DFT results

| Formula | Symmetry | Case | Theory | Remark | ¹⁷O isotropic hyperfine coupling constant [MHz] | ¹⁷O anisotropic hfi parameter (A∥ − a)/2 [MHz] | ¹⁷O NQCC [MHz] | EFG asymmetry (V_xx − V_yy)/V_zz | Local spin population from Voronoi analysis [electrons] | Local s-channel spin population (PAW-sphere projection) [electrons] |
|---|---|---|---|---|---|---|---|---|---|---|
| HfO2 (hafnium oxide) | Pca21, orthorhombic | complex formed by Ta replacing Hf and Zr replacing Hf, charge -1, spin 1, about C1 symmetry, nucleus: O with 2 Hf at 2.08 to 2.09 Å and 1 Ta at 2.12 Å, 2.12 Å from the atom with the most spin | HSE | the electron may be partly the host's own | 3.77 | 1.23 | 2.09 | 0.40 | 0.067 | -0.001 |